DFT results

Within PBE, AsLuO3 (space group R-3, rhombohedral) is found to have a density of 5.20 g/cm³ and a cohesive energy of 5.60 eV/atom.

TcW3 (space group Pm-3n, cubic) was studied in r²SCAN, where its density equals 17.23 g/cm³, its energy above competing phases equals 62 meV/atom, its cohesive energy equals 7.48 eV/atom and its states at Fermi level equals 0.87 per eV per atom.

Mn3O8Ti3 (space group P222_1, orthorhombic) was studied in r²SCAN+U, where its density equals 4.45 g/cm³ and its energy above competing phases equals 16 meV/atom.

Mn2O6U (space group P-31m, trigonal) was studied in r²SCAN+U, where its density equals 7.20 g/cm³ and its states at Fermi level equals 0.322 per eV per atom.

C4HfTa2U (space group R-3m, rhombohedral) (no spin) was studied in r²SCAN, where its density equals 14.05 g/cm³, its cohesive energy equals 8.03 eV/atom and its states at Fermi level equals 0.479 per eV per atom.

Lu2Ni2Zn (space group Immm, orthorhombic) was studied in r²SCAN, where its density equals 10.34 g/cm³, its energy above competing phases equals -19 meV/atom, its cohesive energy equals 4.37 eV/atom and its states at Fermi level equals 0.51 per eV per atom.

Within PBE, BBa2C2 (space group I4/mmm, tetragonal) is found to have a density of 4.82 g/cm³, an energy above competing phases of 330 meV/atom, a cohesive energy of 4.97 eV/atom and a states at Fermi level of 0.64 per eV per atom.

CsMnO2 (space group I-42d, tetragonal) was studied in r²SCAN+U, where its density equals 4.83 g/cm³, its energy above competing phases equals 120 meV/atom and its states at Fermi level equals 0.32 per eV per atom.